Computed values

compound, symmetry, functional, remark, κel at 300 K from the Wiedemann–Franz relation [W m⁻¹ K⁻¹], Pugh ratio (K/G), speed of longitudinal sound waves [km/s], S-wave velocity VS [km/s], mean sound velocity vm [km/s], Debye temperature TD [K], minimum lattice thermal conductivity κ_min [W m⁻¹ K⁻¹]
HfZrNi4Al2, P-6m2, r²SCAN, "metallic, and in good metals electrons carry most of the heat", 33, 2.37, 5.64, 2.93, 3.28, 402, 1.1